Calculated properties

At the r²SCAN level, Ti4AuAsN2 (space group P-6m2) shows a mean atomic volume of 13.1 Å3/atom.